rev-vdW-DF2//r²SCAN+rVV10 gives the reaction OH* + OctPO3H2 → C8H18O3P* + H2O (with further changes of bonds; OctPO3H2 = octylphosphonic acid) on amorphous HfO₂ film surface with an areal OH density of 6.7/nm² (2.39 nm² surface unit cell) (remark: not checked against measurements; one patch of a glass that a learned potential made; the gaseous product is hardly bound there) a reaction energy to the adsorbed products, relative to the separated reactants of -2.02 eV.